Calculated properties

At the DD-PBE0 on HSE06 geometries level, the Se–Ga complex (Se_Si–Ga_Si) in diamond cubic Si (Fd-3m, No. 227) (charge 0, spin 1/2, about C3v symmetry, nucleus: Si with 3 Si at 2.34 Å and 1 Se at 2.49 Å, with the most spin, mean of 3 alike) (remark: probably depends on the cell's size; the isotropic part lacks core polarization) shows a ²⁹Si Fermi contact term of -21.0 MHz and an anisotropic ²⁹Si hyperfine constant b (A∥ = a + 2b) of -11.0 MHz.

According to DD-PBE0 on HSE06 geometries, the Ge–C complex (Ge_Si–C_Si) in beta-Si3N4 (charge -1, spin 1/2, about C1 symmetry, nucleus: Si with 4 N at 1.72 to 1.75 Å, 2.75 Å from the atom with the most spin) (remark: the isotropic part lacks core polarization) has a ²⁹Si Fermi contact term of -45.3 MHz and an anisotropic ²⁹Si hyperfine constant b (A∥ = a + 2b) of -2.23 MHz.

At the r2SCAN on HSE06 geometries level, an Ag-on-Si substitution (Ag_Si) in zinc blende SiGe (F-43m, No. 216) (an ordered alloy, charge -2, spin 1/2, about C1 symmetry, nucleus: Si with 4 Ge at 2.40 Å, 6.04 Å from the atom with the most spin) (remark: the isotropic part lacks core polarization) shows a ²⁹Si Fermi contact term of -16.5 MHz and an anisotropic ²⁹Si hyperfine constant b (A∥ = a + 2b) of -2.30 MHz.

According to PBEsol on HSE06 geometries, Cr on Si's site in Si2N2O (Cmc21) (charge -1, spin 3/2, about C1 symmetry, nucleus: Si with 1 O at 1.62 Å and 3 N at 1.66 to 1.74 Å, 3.02 Å from the atom with the most spin) (remark: the isotropic part lacks core polarization) has a ²⁹Si Fermi contact term of -9.04 MHz and an anisotropic ²⁹Si hyperfine constant b (A∥ = a + 2b) of -0.60 MHz.

According to PBEsol on HSE06 geometries, a vanadium-on-Si substitution in 4H-SiC (4H polytype, charge -1, spin 1, on the quasi-cubic site of Si, about C3v symmetry, nucleus: Si with 4 C at 1.84 to 1.90 Å, 3.09 Å from the atom with the most spin, mean of 6 alike) (remark: the isotropic part lacks core polarization) has a ²⁹Si Fermi contact term of -23.3 MHz and an anisotropic ²⁹Si hyperfine constant b (A∥ = a + 2b) of -0.96 MHz.

According to DD-PBE0 on HSE06 geometries, the vacancy–Ti complex (V_Hf–Ti_Hf) in hafnon (HfSiO4) (charge -1, spin 1/2, about C1 symmetry, nucleus: Si with 4 O at 1.63 Å, 3.41 Å from the atom with the most spin) (remark: this charge is never the stable one; the isotropic part lacks core polarization) has a ²⁹Si Fermi contact term of 1.23 MHz and an anisotropic ²⁹Si hyperfine constant b (A∥ = a + 2b) of -0.39 MHz.

At the HSE06 hybrid DFT level, the Zr–Zr complex (Zr_Si–Zr_Si) in low quartz (SiO2) (charge +1, spin 1/2, about C1 symmetry, nucleus: Si with 4 O at 1.61 Å, 4.24 Å from the atom with the most spin) (remark: the isotropic part lacks core polarization) shows a ²⁹Si Fermi contact term of -0.72 MHz and an anisotropic ²⁹Si hyperfine constant b (A∥ = a + 2b) of -0.23 MHz.